ThC₂ (space group P3₁21) by r2SCAN+rVV10, from the Fermi surface => mean intraband plasma frequency 5.06 eV